First-principles data

delafossite AgGaO<sub>2</sub> (R-3m) by DFT (r2SCAN) → min. optical phonon freq. at Γ (imag. as negative) 85.52 1/cm
In<sub>2</sub>AlSb<sub>3</sub> (I-4m2) by DFT (PBEsol) → min. optical phonon freq. at Γ (imag. as negative) 38.56 1/cm
NbHfSi<sub>2</sub> (Pmmn) by PET-OMAD-S (machine-learned potential) → min. optical phonon freq. at Γ (imag. as negative) -26.07 1/cm
ScMn<sub>6</sub>Sn<sub>3</sub>Si<sub>3</sub> (P-6m2) by PET-OMat-S (machine-learned potential) → min. optical phonon freq. at Γ (imag. as negative) 94.33 1/cm
rock salt LaAs, under uniaxial strain of +0.5% in the [111] direction by PET-OMAD-S (machine-learned potential) → min. optical phonon freq. at Γ (imag. as negative) 108.8 1/cm
3R-MoS<sub>2</sub>, P = 2 GPa by DFT (LDA) → min. optical phonon freq. at Γ (imag. as negative) 299.3 1/cm
PbGe<sub>2</sub>S<sub>3</sub> (Immm) by MACE-MPA-0 (machine-learned potential) → min. optical phonon freq. at Γ (imag. as negative) -111.2 1/cm
Al4Se3S (P3m1), on the lattice of Ga4Se3S by PBE+D3(BJ) → min. optical phonon freq. at Γ (imag. as negative) 26.70 1/cm
L10 NiFe (P4/mmm), +0.5% biaxial strain in the (001) plane by PET-OMat-S (machine-learned potential) → min. optical phonon freq. at Γ (imag. as negative) 203.8 1/cm
YAlN<sub>2</sub> (I4<sub>1</sub>/amd) by DFT (PBEsol) → min. optical phonon freq. at Γ (imag. as negative) -288.6 1/cm
Ga<sub>2</sub>GeSiO<sub>7</sub> (Cm) by SevenNet-l3i5 (machine-learned potential) → min. optical phonon freq. at Γ (imag. as negative) -35.55 1/cm
LaYFe<sub>2</sub>O<sub>6</sub> (R32) by MACE-MPA-0 (machine-learned potential) → min. optical phonon freq. at Γ (imag. as negative) -91.23 1/cm
Bi<sub>2</sub>ScAlO<sub>6</sub> (P-6m2) by MACE-MPA-0 (machine-learned potential) → min. optical phonon freq. at Γ (imag. as negative) 47.85 1/cm
rock salt CaS, biaxially strained by -1.2% in the (111) plane by DFT (PBE) → min. optical phonon freq. at Γ (imag. as negative) 222.3 1/cm, average ε<sub>∞</sub> 5.026, n<sub>∞</sub> (orientational average) 2.242, double refraction (n<sub>e</sub> − n<sub>o</sub>) 0.009
TlAlPAs (Pmm2) by DFT (PBE) → min. optical phonon freq. at Γ (imag. as negative) 60.71 1/cm
TaVN<sub>2</sub> (Imm2) by PET-OMAD-S (machine-learned potential) → min. optical phonon freq. at Γ (imag. as negative) 163.9 1/cm
Ni2WSb (Fm-3m) by PET-OMat-S (machine-learned potential) → min. optical phonon freq. at Γ (imag. as negative) 94.36 1/cm
cubic Laves phase ZrMo<sub>2</sub> by DFT (PBEsol) → min. optical phonon freq. at Γ (imag. as negative) 170.8 1/cm
Mg<sub>2</sub>Be<sub>2</sub>TeSe<sub>3</sub> (R3m) by PET-OMat-S (machine-learned potential) → min. optical phonon freq. at Γ (imag. as negative) 37.02 1/cm
L12 CrPt<sub>3</sub> by DFT (r2SCAN) → min. optical phonon freq. at Γ (imag. as negative) 119.2 1/cm
Au2BrF (I41md) by PBE+D3(BJ) → min. optical phonon freq. at Γ (imag. as negative) 45.31 1/cm
Li2Fe2CS (P4mm) by MACE-MPA-0 (machine-learned potential) → min. optical phonon freq. at Γ (imag. as negative) 192.2 1/cm
Rh2O3 (R-3c) by DFT (r2SCAN) → min. optical phonon freq. at Γ (imag. as negative) 200.0 1/cm
Si<sub>3</sub>Ge<sub>2</sub>Sn (P3m1), +3.6% (0001) biaxial strain, out-of-plane dimension fixed by DFT (PBEsol) → min. optical phonon freq. at Γ (imag. as negative) 55.05 1/cm